Within PET-OMAD-S (machine-learned potential), a sheet of Hf2ZrSe6 is found to have a ΔH$_f$ of -1.31 eV atom⁻¹.
In$_2$Ga$_2$AsSb$_3$ [R3m] was studied in DFT-r2SCAN, where its ΔH$_f$ equals -0.22 eV atom⁻¹.
Within DFT-PBEsol, PtPdSi$_2$ [P2$_1$/m] is found to have a ΔH$_f$ of -0.69 eV atom⁻¹.
Pb$_2$BiSbS$_6$ [C2/m] was studied in PET-OMat-S (machine-learned potential), where its ΔH$_f$ equals -0.21 eV atom⁻¹.
Within DFT-r2SCAN, Mg3Zn2Cd3Te8 [Pm] is found to have a ΔH$_f$ of -0.74 eV atom⁻¹.
ordered HgSe$_{0.5}$Te$_{0.5}$ [Pmmm] was studied in DFT-PBE, where its ΔH$_f$ equals -0.05 eV atom⁻¹.
PdCs$_{2}$I$_{6}$ [I4/mmm] was studied in PET-OMat-S (machine-learned potential), where its ΔH$_f$ equals -0.93 eV atom⁻¹.
CuCr2S4 [P2/m] was studied in DFT (LDA) (remark: doubtful: it includes the strain energy of another functional's geometry), where its ΔH$_f$ equals -0.53 eV atom⁻¹.